First-principles data

With DFT (PBEsol), we obtain for the Ba2PtAuAs2 (11-20) surface (P-6m2) (8.8 Å thick) a work function of 3.43 eV.